Calculated properties

- Al-decorated O vacancy (2 Al for 2 adjacent Hf) near the interface of m-HfO2(001) on a-SiO2, 0.7 Å into the monoclinic HfO2 from interface 1: r2SCAN (remark: one site in one model; a metastable level in HSE06; involves a charge at which the stack's own anions bond to each other; the same calculation in HSE06 missed its lab check) (+2/+1) charge transition level above the VBM of monoclinic HfO2 0.40 eV